[ωB97M-V//r2SCAN+rVV10] fluorinated bixbyite In2O3(111), with 3.4 F per nm², reaction InCl2* + F* + HCl(g) → InCl3* + HF(g) at a top In atom (originally bonded to 3 O and 3 F), 1.78 nm² cell (remark: not checked against measurements; a state may be metastable): ΔE_rxn for the ligand-uptake step = -0.33 eV
[rev-vdW-DF2//r2SCAN+rVV10] α-AlF₃(011̄2), five-coordinated site, reaction Al* + F* + HNMe2(g) → Al(NMe2)* + HF(g) at a top Al atom (originally bonded to 5 F), cell area 1.92 nm² (remark: not checked against measurements; a state may be metastable): ΔE_rxn for the ligand-uptake step = 1.16 eV
[r2SCAN+rVV10] InF3(01-12), reaction InCl* + F* + HCl(g) → InCl2* + HF(g) at a top In atom (originally bonded to 6 F), 1.17 nm² cell (remark: not checked against measurements; a state may be metastable): ΔE_rxn for the ligand-uptake step = 0.02 eV
[ωB97M-V//r2SCAN+rVV10] TiO₂ (rutile, P4₂/mnm, clean (110) surface), reaction Ti(CF3COO)3* + CF3COOH(g) → Ti(CF3COO)4* + H* (on O) at a top Ti atom (originally bonded to 5 O), cell area 1.15 nm² (remark: not checked against measurements; a state may be metastable; crowded by its periodic images; sensitive to the slab's thickness): ΔE_rxn for the ligand-uptake step = -1.13 eV
[r2SCAN+rVV10] NiCl2(10-14), reaction Ni* + NH3(g) → Ni(NH3)* at a top Ni atom (originally bonded to 5 Cl), 1.44 nm² cell (remark: not checked against measurements): ΔE_rxn for the ligand-uptake step = -1.27 eV
[ωB97M-V//r2SCAN+rVV10] fluorinated β-Ga₂O₃(010) with 11.6 F/nm², reaction Ga(OCH3)2* + F* + Si(CH3)3(OCH3)(g) → Ga(OCH3)3* + SiF(CH3)3(g) at a top Ga atom (originally bonded to 3 F and 2 O), cell area 1.37 nm² (remark: not checked against measurements; a state may be metastable; the surface is metastable, as it has a lower form): ΔE_rxn for the ligand-uptake step = -0.46 eV
[r2SCAN+rVV10] LaF₃ (0001), reaction La(NMe2)* + F* + Ga(NMe2)3(g) → La(NMe2)2* + GaF(NMe2)2(g) at a top La atom (originally bonded to 9 F), cell area 1.33 nm² (remark: not checked against measurements; a state may be metastable): ΔE_rxn for the ligand-uptake step = 1.01 eV
[r2SCAN+rVV10] fluorinated wz-ZnO(101̄0), 11.9 F nm⁻², reaction Zn(CF3COO)* + F* + CF3COOH(g) → Zn(CF3COO)2* + HF(g) at a top Zn atom (originally bonded to 4 F and 1 O), cell area 1.34 nm² (remark: not checked against measurements; the surface is metastable, as it has a lower form): ΔE_rxn for the ligand-uptake step = -1.00 eV
[ωB97M-V//r2SCAN+rVV10] α-cristobalite SiO₂(101) slab with a surface concentration of 4.9 F atoms per nm², reaction Si* + F* + HI(g) → SiI* + HF(g) at a top Si atom (originally bonded to 3 O and 1 F), cell area 1.63 nm² (remark: not checked against measurements): ΔE_rxn for the ligand-uptake step = 0.71 eV
[rev-vdW-DF2//r2SCAN+rVV10] HfF₄ (amorphous), reaction Hf(NMe2)* + F* + HNMe2(g) → Hf(NMe2)2* + HF(g) at a top Hf atom (originally bonded to 6 F), cell area 1.39 nm² (remark: not checked against measurements; one site of one small amorphous model): ΔE_rxn for the ligand-uptake step = 1.15 eV
[rev-vdW-DF2//r2SCAN+rVV10] (100) face of β-ZrF₄, reaction Zr(acac)3* + F* + Hacac(g) → Zr(acac)4* + HF(g) at a top Zr atom (originally bonded to 6 F), cell area 1.54 nm² (remark: not checked against measurements; a state may be metastable; crowded by its periodic images): ΔE_rxn for the ligand-uptake step = 0.63 eV
[ωB97M-V//r2SCAN+rVV10] ZnF₂ (110), reaction Zn* + F* + H(Me2amd)(g) → Zn(Me2amd)* + HF(g) (Me2amd = N,N'-dimethylacetamidinate) at a top Zn atom (originally bonded to 5 F), cell area 1.65 nm² (remark: not checked against measurements): ΔE_rxn for the ligand-uptake step = -0.25 eV
[RPBE//r2SCAN+rVV10] fluorinated monoclinic HfO2(-111), with 18.3 F per nm², reaction Hf* + NH3(g) → Hf(NH3)* at a top Hf atom (originally bonded to already come out onto the surface, 6.3 Å from its site, and has 6 F), in a rebuilt form of the surface, 1.31 nm² cell (remark: not checked against measurements; the surface has many rebuilt forms, and lower ones may exist; the surface is metastable, as it has a lower form): ΔE_rxn for the ligand-uptake step = -0.04 eV
[ωB97M-V//r2SCAN+rVV10] fluorinated α-Al₂O₃(0001), θ(F) = 15.3 nm⁻², reaction Al(C2H5)* + F* + C2H6(g) → Al(C2H5)2* + HF(g) at a top Al atom (originally bonded to 3 O and 3 F), cell area 1.37 nm² (remark: not checked against measurements): ΔE_rxn for the ligand-uptake step = 3.45 eV
[r2SCAN+rVV10] SrF₂ (111), reaction Sr(Me2amd)* + F* + H(Me2amd)(g) → Sr(Me2amd)2* + HF(g) (Me2amd = N,N'-dimethylacetamidinate) at a top Sr atom (originally bonded to 7 F), cell area 1.29 nm² (remark: not checked against measurements): ΔE_rxn for the ligand-uptake step = 1.28 eV
[RPBE//r2SCAN+rVV10] δ-ZnCl2(100), reaction Zn(CH3)* + Cl* + CH4(g) → Zn(CH3)2* + HCl(g) at a top Zn atom (originally bonded to 4 Cl), 1.82 nm² cell (remark: not checked against measurements; a state may be metastable): ΔE_rxn for the ligand-uptake step = 2.18 eV
[HSE06-D3(BJ)//r2SCAN+rVV10] fluorinated m-ZrO₂(1̄11) with 18.0 F/nm², reaction Zr(Me2amd)* + F* + H(Me2amd)(g) → Zr(Me2amd)2* + HF(g) (Me2amd = N,N'-dimethylacetamidinate) at a top Zr atom (originally bonded to already come out onto the surface, 6.4 Å from its site, and has 6 F), reconstructed surface, 1.33 nm² cell (remark: not checked against measurements; includes a rearrangement of the surface; the surface has many rebuilt forms, and lower ones may exist; the surface is metastable, as it has a lower form): ΔE_rxn for the ligand-uptake step = -0.34 eV
[ωB97M-V//r2SCAN+rVV10] six-coordinated surface site of GaF₃(011̄2), reaction GaCl2* + F* + SiCl4(g) → GaCl3* + SiFCl3(g) at a top Ga atom (originally bonded to 6 F), cell area 2.01 nm² (remark: not checked against measurements; a state may be metastable): ΔE_rxn for the ligand-uptake step = 0.04 eV
[r2SCAN+rVV10] LaCl3(10-10), reaction La(py)* + pyridine(g) → La(py)2* (py = pyridine) at a top La atom (originally bonded to 8 Cl), 1.96 nm² cell (remark: not checked against measurements; a state may be metastable): ΔE_rxn for the ligand-uptake step = -0.48 eV
[r2SCAN+rVV10] β-ZrF4(100), reaction Zr* + THF(g) → Zr(THF)* at a top Zr atom (originally bonded to 6 F), 1.54 nm² cell (remark: not checked against measurements): ΔE_rxn for the ligand-uptake step = -1.66 eV
[ωB97M-V//r2SCAN+rVV10] fluorinated bixbyite Y₂O₃(111), F areal density 3.1 × 10¹⁴ cm⁻², reaction Y(acac)2* + F* + Sn(acac)2(g) → Y(acac)3* + SnF(acac)(g) at a top Y atom (originally bonded to 3 O and 3 F), cell area 1.94 nm² (remark: not checked against measurements; a state may be metastable): ΔE_rxn for the ligand-uptake step = 0.37 eV
[ωB97M-V//r2SCAN+rVV10] MgF2(110), reaction MgBr* + F* + SiBr4(g) → MgBr2* + SiFBr3(g) at a top Mg atom (originally bonded to 5 F), 1.58 nm² cell (remark: not checked against measurements; a state may be metastable): ΔE_rxn for the ligand-uptake step = -0.27 eV
[ωB97M-V//r2SCAN+rVV10] ScF₃(100) at its fivefold site, reaction Sc(acac)* + F* + Sn(acac)2(g) → Sc(acac)2* + SnF(acac)(g) at a top Sc atom (originally bonded to 5 F), cell area 1.62 nm² (remark: not checked against measurements; a state may be metastable; crowded by its periodic images): ΔE_rxn for the ligand-uptake step = 0.11 eV
[HSE06-D3(BJ)//r2SCAN+rVV10] SnF₄ (001), reaction Sn* + F* + SiI4(g) → SnI* + SiFI3(g) at a top Sn atom (originally bonded to 6 F), cell area 1.65 nm² (remark: not checked against measurements): ΔE_rxn for the ligand-uptake step = -1.22 eV